Calculated properties

the aqueous cleavage of the Sn-O bond of Sn(OH)F2-OSn(OH)3 (a cluster model of SnO2) by F⁻, 3 further explicit waters, etchant at 1 mol/L, a path on which the metal first binds the new group; ωB97M-V/C-PCM//B3LYP-D4 (remark: this method missed its lab check; includes the metal's uptake of water; the metal may hold too few waters; forms with a further bridge, which can be much lower, were left out); reactant-complex free energy at 25 °C, referenced to the free reactants: -159.2 kJ mol⁻¹; G_rel of the intermediate after coordination of a new non-water ligand to the metal and before bond cleavage (25 °C, reference: separated reactants): -205.8 kJ mol⁻¹; relative free energy of TS2 at 25 °C (Sn-O cleavage, separated reactants taken as zero): -134.3 kJ mol⁻¹; relative Gibbs energy of the post-reaction complex (25 °C, separated reactants as zero): -157.3 kJ mol⁻¹
aqueous cleavage of the Ge-O bond of Ge(GeH3)2(OH)-OGeH3 (a cluster model of germanium's native oxide) by HF with H3O⁺, 3 further explicit waters, etchant at 1 mol/L, its parts already together, direct path with no adduct; ωB97M-V/SMD//B3LYP-D4 (remark: this method missed its lab check); reactant-complex free energy at 25 °C, referenced to the free reactants: 6.0 kJ mol⁻¹; ΔG(25 °C) for separated reactants → TS (Ge–O cleavage with Ge–F formation and 3 H transfers): 14.3 kJ mol⁻¹; relative Gibbs energy of the post-reaction complex (25 °C, separated reactants as zero): -10.0 kJ mol⁻¹
the aqueous oxidation of the Si-H bond of SiH(SiH3)2-H (a cluster model of silicon) by H2O2, 2 further explicit waters, etchant at 1 mol/L, multistep oxidation; ωB97M-V/SMD//B3LYP-D4 (remark: this method missed its lab check); reactant-complex free energy at 25 °C, referenced to the free reactants: 29.2 kJ mol⁻¹; Gibbs free energy of the first transition state (Si-O bond formation) relative to the separated reactants at 25 °C: 118.3 kJ mol⁻¹; Gibbs energy of the addition intermediate at 25 °C measured from the isolated reactants: 112.5 kJ mol⁻¹; Gibbs free energy of TS2 (H–O bond formation, Si–H and O–O bond cleavage) relative to the separated reactants at 25 °C: 142.3 kJ mol⁻¹; relative Gibbs energy of the post-reaction complex (25 °C, separated reactants as zero): -389.4 kJ mol⁻¹
the aqueous oxidation of the Si-H bond of Si(SiH3)F2-H (a cluster model of silicon) by H2O2 with F⁻, 3 further explicit waters, etchant at 1 mol/L, its parts already together, multistep oxidation; PBE0-D3(BJ)/SMD//B3LYP-D4 (remark: this method missed its lab check); reactant-complex free energy at 25 °C, referenced to the free reactants: 21.4 kJ mol⁻¹; Gibbs free energy difference ΔG at 25 °C of transition state 1 (Si-O formation accompanied by H transfer) with respect to the sum of the isolated reactants: 26.7 kJ mol⁻¹; Gibbs energy of the addition intermediate at 25 °C measured from the isolated reactants: 3.3 kJ mol⁻¹; Gibbs energy of the second transition state relative to the separated reactants (Si-F forms, H-O forms, Si-H breaks, O-O breaks and H transfer, 25 °C): 43.9 kJ/mol; relative Gibbs energy of the post-reaction complex (25 °C, separated reactants as zero): -463.1 kJ mol⁻¹
the aqueous cleavage of the Si-O bond of Si(CH2NH2)(OH)2-OSiH3 (a cluster model of a low-k film or a silane's monolayer) by HF2⁻, 3 further explicit waters, etchant at 1 mol/L, associative path; LC-ωPBE-D3(BJ)/SMD//B3LYP-D4 (remark: this method missed its lab check); reactant-complex free energy at 25 °C, referenced to the free reactants: -16.2 kJ mol⁻¹; Gibbs free energy of the first transition state (Si-F bond formation) relative to the separated reactants at 25 °C: 2.1 kJ mol⁻¹; Gibbs energy of the addition intermediate at 25 °C measured from the isolated reactants: -20.1 kJ mol⁻¹; relative free energy of TS2 at 25 °C (Si-O cleavage, separated reactants taken as zero): 29.9 kJ mol⁻¹; relative Gibbs energy of the post-reaction complex (25 °C, separated reactants as zero): 3.6 kJ mol⁻¹
aqueous oxidation of the Si-H bond of Si-H at a corner of a ten-atom cage cut from silicon and capped with H, as on a (111) face (a cluster model of silicon) by ClO⁻, 3 further explicit waters, etchant at 1 mol/L, multistep oxidation; PBE0-D3(BJ)/SMD//B3LYP-D4 (remark: this method missed its lab check); reactant-complex free energy at 25 °C, referenced to the free reactants: 44.5 kJ mol⁻¹; Gibbs free energy of the first transition state (Si-O bond formation) relative to the separated reactants at 25 °C: 57.6 kJ mol⁻¹; Gibbs energy of the addition intermediate at 25 °C measured from the isolated reactants: 43.0 kJ mol⁻¹; ΔG(TS2) relative to separated reactants at 25 °C, H–O forms, Si–H breaks and O–Cl breaks: 76.4 kJ mol⁻¹; relative Gibbs energy of the post-reaction complex (25 °C, separated reactants as zero): -356.3 kJ mol⁻¹
hydrolytic cleavage of the silicon–oxygen bond of the SiO₂ model compound SiF₃-OSiH₃ by H₃O⁺ in aqueous acid, 1 further explicit water, etchant at 1 mol/L, associative path; r2SCAN-D4/SMD//B3LYP-D4 (remark: this method missed its lab check; with so few waters the separated reactants lie too high, so the etchant seems too reactive); reactant-complex free energy at 25 °C, referenced to the free reactants: 32.6 kJ mol⁻¹; Gibbs free energy of the first transition state (Si-O bond formation) relative to the separated reactants at 25 °C: 85.4 kJ mol⁻¹; Gibbs free energy at 25 °C of adduct intermediate Int1 referenced to the infinitely separated reactants: 77.5 kJ mol⁻¹; Gibbs energy ΔG at 25 °C of transition state 2 (2 hydrogen transfers) referenced to infinitely separated reactants: 108.2 kJ mol⁻¹; relative Gibbs energy of the post-reaction complex (25 °C, separated reactants as zero): 61.4 kJ mol⁻¹
acid hydrolysis of the Si–O bond in SiF₃-OAl(OH)₂(H₂O) (aluminum silicate cluster model) with H₃O⁺ in aqueous solution, 3 further explicit waters, etchant at 1 mol/L, associative path; ωB97M-V/C-PCM//B3LYP-D4 (remark: this method missed its lab check; includes the metal's uptake of water; the metal may hold too few waters; forms with a further bridge, which can be much lower, were left out); reactant-complex free energy at 25 °C, referenced to the free reactants: -35.7 kJ mol⁻¹; Gibbs free energy difference ΔG at 25 °C of transition state 1 (Si-O formation accompanied by H transfer) with respect to the sum of the isolated reactants: -12.3 kJ mol⁻¹; Gibbs free energy at 25 °C of adduct intermediate Int1 referenced to the infinitely separated reactants: -21.0 kJ mol⁻¹; Gibbs energy ΔG at 25 °C of transition state 2 (2 hydrogen transfers) referenced to infinitely separated reactants: 7.2 kJ mol⁻¹; Gibbs energy ΔG of the 2nd intermediate (addition complex) relative to the infinitely separated reactants at 25 °C: -16.2 kJ mol⁻¹; Gibbs free energy change from the isolated reactants to the third transition state (coupled Si-O cleavage and H transfer) at 25 °C: 10.7 kJ mol⁻¹
the aqueous cleavage of the Si-Si bond of Si(OH)3-SiH2PH2 (a cluster model of phosphorus-doped silicon) by F⁻, 3 further explicit waters, etchant at 1 mol/L, associative path; ωB97M-V/SMD//B3LYP-D4 (remark: this method missed its lab check); reactant-complex free energy at 25 °C, referenced to the free reactants: 12.2 kJ mol⁻¹; Gibbs free energy of the first transition state (Si-F bond formation) relative to the separated reactants at 25 °C: 36.2 kJ mol⁻¹; Gibbs energy of the addition intermediate at 25 °C measured from the isolated reactants: 28.3 kJ mol⁻¹; TS2 free energy referenced to the infinitely separated reactants (Si–Si bond rupture and H transfer, 25 °C): 40.4 kJ mol⁻¹; relative Gibbs energy of the post-reaction complex (25 °C, separated reactants as zero): -81.9 kJ mol⁻¹
OH⁻-induced Ge–Ge cleavage of Ge(GeH₃)(OH)F-GeH₃ in water (cluster model for Ge), 3 further explicit waters, etchant at 1 mol/L, associative path; ωB97M-V/SMD//B3LYP-D4 (remark: this method missed its lab check); reactant-complex free energy at 25 °C, referenced to the free reactants: 4.4 kJ mol⁻¹; Gibbs free energy difference ΔG at 25 °C of transition state 1 (Ge-O formation accompanied by H transfer) with respect to the sum of the isolated reactants: 24.2 kJ mol⁻¹; Gibbs free energy at 25 °C of adduct intermediate Int1 referenced to the infinitely separated reactants: -13.0 kJ mol⁻¹; Gibbs energy change from the separated reactants to transition state 2 (Ge–Ge bond scission) at 25 °C: 48.0 kJ mol⁻¹; relative Gibbs energy ΔG of INT2 (bond cleaved, incoming group bound to the central atom, 25 °C, separated reactants as zero): 43.6 kJ mol⁻¹; ΔG(TS3, H transfer) vs. separated reactants at 25 °C: 67.0 kJ mol⁻¹
aqueous Ge(OH)₃-OSiH₃ + HF reaction (Ge–O cleavage, SiGe oxide cluster model), 1 further explicit water, etchant at 1 mol/L, associative path; ωB97M-V/SMD//B3LYP-D4 (remark: this method missed its lab check); reactant-complex free energy at 25 °C, referenced to the free reactants: 23.2 kJ mol⁻¹; ΔG(separated reactants → TS1) for Ge-F formation with 2 H transfers at 25 °C: 45.0 kJ mol⁻¹; Gibbs energy ΔG at 25 °C of transition state 2 (2 hydrogen transfers) referenced to infinitely separated reactants: 40.5 kJ mol⁻¹; Gibbs energy ΔG of the 2nd intermediate (addition complex) relative to the infinitely separated reactants at 25 °C: 18.5 kJ mol⁻¹; G(TS3, Ge-O breaking) − ΣG(isolated reactants) at 25 °C: 24.7 kJ mol⁻¹; relative Gibbs energy of the post-reaction complex (25 °C, separated reactants as zero): 18.6 kJ mol⁻¹
breaking of the Ge-O bond in a cluster model of GeO₂, Ge(OGeH₃)₂(OH)-OGeH₃, on reaction with HF in the aqueous phase, 3 further explicit waters, etchant at 1 mol/L, associative path; PBE0-D3(BJ)/SMD//B3LYP-D4 (remark: this method missed its lab check); reactant-complex free energy at 25 °C, referenced to the free reactants: 8.5 kJ mol⁻¹; Gibbs free energy of the first transition state (Ge-F bond formation) relative to the separated reactants at 25 °C: 46.9 kJ mol⁻¹; Gibbs free energy at 25 °C of adduct intermediate Int1 referenced to the infinitely separated reactants: 26.8 kJ mol⁻¹; free energy of the hydrogen-transfer transition state TS2 with respect to the isolated reactants at 25 °C: 32.6 kJ mol⁻¹; Gibbs energy ΔG of the 2nd intermediate (addition complex) relative to the infinitely separated reactants at 25 °C: 16.3 kJ mol⁻¹; Gibbs energy ΔG at 25 °C of the third intermediate (an adduct) referenced to infinitely separated reactants: 18.1 kJ mol⁻¹
H₂O₂/NH₃ oxidation of the Ge-H bond in the SiGe cluster model GeH(SiH₃)₂-H, in water, 3 further explicit waters, etchant at 1 mol/L, its parts already together, one-step oxidation; PBE0-D3(BJ)/SMD//B3LYP-D4 (remark: this method missed its lab check); reactant-complex free energy at 25 °C, referenced to the free reactants: 25.3 kJ mol⁻¹; transition-state Gibbs free energy relative to separated reactants, Ge-O and H-O formation, Ge-H and O-O cleavage and H transfer at 25 °C: 128.2 kJ mol⁻¹; relative Gibbs energy of the post-reaction complex (25 °C, separated reactants as zero): -326.9 kJ mol⁻¹
the aqueous cleavage of the Nb-N bond of NbO(OH)2-NHNbO(OH)2 (a cluster model of the oxidised surface of a nitride of Nb) by HF2⁻, 3 further explicit waters, etchant at 1 mol/L, a path on which the metal first binds the new group; LC-ωPBE-D3(BJ)/SMD//B3LYP-D4 (remark: this method missed its lab check; includes the metal's uptake of water; the metal may hold too few waters; forms with a further bridge, which can be much lower, were left out); reactant-complex free energy at 25 °C, referenced to the free reactants: -80.7 kJ mol⁻¹; Gibbs free energy of the first transition state (Nb-F bond formation) relative to the separated reactants at 25 °C: -62.1 kJ mol⁻¹; ΔG(separated reactants → Int2) at 25 °C, with the bond still intact and a new ligand other than water on the metal: -133.1 kJ mol⁻¹; relative Gibbs energy of the post-reaction complex (25 °C, separated reactants as zero): -181.7 kJ mol⁻¹
aqueous germanium–germanium bond oxidation in the GeH₂(OH)–GeH₃ cluster model of Ge with ClO⁻ as the oxidant, 3 further explicit waters, etchant at 1 mol/L, multistep oxidation; ωB97M-V/SMD//B3LYP-D4 (remark: this method missed its lab check); reactant-complex free energy at 25 °C, referenced to the free reactants: 24.0 kJ mol⁻¹; Gibbs energy of the addition intermediate at 25 °C measured from the isolated reactants: 33.7 kJ mol⁻¹; Gibbs energy of the second transition state relative to the separated reactants (Ge-O forms, Ge-Ge breaks and O-Cl breaks, 25 °C): 94.8 kJ/mol; relative Gibbs energy of the post-reaction complex (25 °C, separated reactants as zero): -334.7 kJ mol⁻¹
the aqueous cleavage of the Si-O bond of Si(NH2)(OH)2-OSiH3 (a cluster model of silicon oxynitride) by H2F3⁻, 3 further explicit waters, etchant at 1 mol/L, associative path; r2SCAN-D4/SMD//B3LYP-D4 (remark: this method missed its lab check); reactant-complex free energy at 25 °C, referenced to the free reactants: -16.3 kJ mol⁻¹; Gibbs free energy of the first transition state (Si-F bond formation) relative to the separated reactants at 25 °C: 10.4 kJ mol⁻¹; Gibbs free energy at 25 °C of adduct intermediate Int1 referenced to the infinitely separated reactants: -48.6 kJ mol⁻¹; ΔG(TS2, Si–F formation + H transfer) vs. separated reactants at 25 °C: -7.5 kJ mol⁻¹; Gibbs energy ΔG of the 2nd intermediate (addition complex) relative to the infinitely separated reactants at 25 °C: -30.9 kJ mol⁻¹; ΔG(TS3, H transfer) vs. separated reactants at 25 °C: -26.2 kJ mol⁻¹
aqueous cleavage of the Si-O bond of Si(CF₃)(OH)₂-OSiH₃ (a cluster model of a low-k film or a silane's monolayer) by HF, 3 further explicit waters, etchant at 1 mol/L, associative path; PBE0-D3(BJ)/SMD//B3LYP-D4 (remark: this method missed its lab check); reactant-complex free energy at 25 °C, referenced to the free reactants: 10.0 kJ mol⁻¹; ΔG(separated reactants → TS1) for Si-F formation with 2 H transfers at 25 °C: 32.4 kJ mol⁻¹; Gibbs free energy at 25 °C of adduct intermediate Int1 referenced to the infinitely separated reactants: 14.1 kJ mol⁻¹; Gibbs energy ΔG of the 2nd intermediate (addition complex) relative to the infinitely separated reactants at 25 °C: 32.1 kJ mol⁻¹; relative Gibbs energy of the post-reaction complex (25 °C, separated reactants as zero): 16.1 kJ mol⁻¹
H2O attack on the Si–Si bond of the silicon model cluster SiH₃–SiH₃ in aqueous solution, 2 further explicit waters, in pure water, direct path with no adduct; ωB97M-V/C-PCM//B3LYP-D4 (remark: this method missed its lab check); reactant-complex free energy at 25 °C, referenced to the free reactants: 27.5 kJ mol⁻¹; relative free energy of the transition state with respect to the separated reactants, Si-O forms, Si-Si breaks and H transfers, 25 °C: 155.6 kJ mol⁻¹; relative Gibbs energy of the post-reaction complex (25 °C, separated reactants as zero): -57.3 kJ mol⁻¹